4H-SiC in P63mc, W on Si's site, 4H polytype, charge +1, spin 1/2, on the quasi-cubic site of Si, about Cs symmetry, nucleus: Si with 4 C at 1.87 to 1.90 Å, 3.09 Å from the atom with the most spin; HSE06 (remark: the isotropic part lacks core polarization); ²⁹Si A-tensor principal component of least magnitude: -64.6 MHz; ²⁹Si principal hyperfine coupling constant (intermediate in magnitude): -65.3 MHz; ²⁹Si HF tensor principal value Aii (largest in magnitude): -76.7 MHz
diamond cubic Si in Fd-3m, interstitial Mn, charge +1, spin 2, about C3v symmetry, nucleus: Si with 4 Si at 2.36 to 2.41 Å and 1 Mn at 2.73 Å, 2.73 Å from the atom with the most spin, mean of 3 alike; HSE06 (remark: the isotropic part lacks core polarization); ²⁹Si A-tensor principal component of least magnitude: -2.07 MHz; ²⁹Si principal hyperfine coupling constant (intermediate in magnitude): -2.52 MHz; ²⁹Si HF tensor principal value Aii (largest in magnitude): -6.96 MHz
zinc-blende SiGe in F-43m, vacancy of Ge, an ordered alloy, charge -1, spin 1/2, about Cs symmetry, nucleus: Si with 4 Ge at 2.40 to 2.43 Å, 7.52 Å from the atom with the most spin; HSE06 (remark: a lower, rearranged state exists; the state is in doubt; the ground state is unsure; the isotropic part lacks core polarization); ²⁹Si A-tensor principal component of least magnitude: -18.6 MHz; ²⁹Si principal hyperfine coupling constant (intermediate in magnitude): -19.3 MHz; ²⁹Si HF tensor principal value Aii (largest in magnitude): -32.1 MHz
beta-trisilicon tetranitride in P6₃/m, defect pair of a missing nitrogen atom and a substitutional oxygen impurity at the nitrogen site, charge -1, spin 1/2, on the N site with 3 Si at a mean 1.73 Å and the N site with 3 Si at a mean 1.74 Å, about Cs symmetry, nucleus: Si with 4 N at 1.72 to 1.75 Å, 3.14 Å from the atom with the most spin, mean of 2 alike; HSE06 (remark: the isotropic part lacks core polarization); ²⁹Si A-tensor principal component of least magnitude: -11.7 MHz; ²⁹Si principal hyperfine coupling constant (intermediate in magnitude): -11.9 MHz; ²⁹Si HF tensor principal value Aii (largest in magnitude): -14.6 MHz
low quartz (silicon(IV) oxide), defect pair of the hydrogen interstitial and a substitutional carbon impurity at the oxygen site, charge 0, spin 1/2, about C1 symmetry, nucleus: Si with 3 O at 1.61 to 1.62 Å and 1 C at 1.80 Å, 1.8 Å from the atom with the most spin, mean of 2 alike; HSE06 (remark: the isotropic part lacks core polarization); ²⁹Si A-tensor principal component of least magnitude: 46.2 MHz; ²⁹Si principal hyperfine coupling constant (intermediate in magnitude): 50.8 MHz; ²⁹Si HF tensor principal value Aii (largest in magnitude): 52.9 MHz
sinoite (disilicon dinitride oxide), substitutional iron impurity at the silicon site, charge 0, spin 2, about C1 symmetry, nucleus: Si with 1 O at 1.61 Å and 3 N at 1.72 to 1.73 Å, 3.01 Å from the atom with the most spin; HSE06 (remark: the isotropic part lacks core polarization); ²⁹Si A-tensor principal component of least magnitude: -5.94 MHz; ²⁹Si principal hyperfine coupling constant (intermediate in magnitude): -6.36 MHz; ²⁹Si HF tensor principal value Aii (largest in magnitude): -8.39 MHz